Simulation summary

* Pb3Sn3S4Se2 in P3m1: LAK (remark: doubtful: it relaxed to a cell whose proportions differ from the given one's by over 8%) electron effective mass 0.30 electron masses
* RbNaCdSe2 in I-4m2, No. 119: TPSS electron effective mass 0.20 electron masses
* Al5AsSb4 in I-4m2, No. 119: r2SCAN meta-GGA electron effective mass 0.23 electron masses
* Sr4AsBiO in I4mm, No. 107: r2SCAN meta-GGA electron effective mass 0.26 electron masses
* LiSrAs in P4/nmm: HISS+SOC (remark: doubtful) electron effective mass 0.26 electron masses
* LaAg2InO4 in P-3m1, No. 164: r2SCAN+D3(BJ)-ATM electron effective mass 0.39 electron masses
* Cs2SnSe3 in Cmcm, No. 63: r2SCAN meta-GGA electron effective mass 0.77 electron masses
* Y3Lu3WO12 in R3: BEEF-vdW (remark: doubtful) electron effective mass 5.10 electron masses
* Cs2PbCl2At2 in I4/mmm, No. 139: r2SCAN meta-GGA electron effective mass 0.34 electron masses
* aurous bromide in I4_1/amd, No. 141: GGA-PBEsol electron effective mass 0.17 electron masses
* BeHg3Te3S in R3m: HSE06 hybrid DFT electron effective mass 0.09 electron masses
* Ga3Al2As4Sb in Imm2, No. 44: SOGGA11 electron effective mass 0.10 electron masses
* Sr2ScNbO6 in C2/m, No. 12: GGA-PBEsol electron effective mass 0.70 electron masses
* CsLiSeO4 in F-43m, No. 216: AM05 electron effective mass 0.73 electron masses
* InAl3P3Sb in Pmm2, No. 25: AM05 (remark: doubtful) electron effective mass 0.30 electron masses
* P2S in P2_1/m, No. 11: BEEF-vdW electron effective mass 0.34 electron masses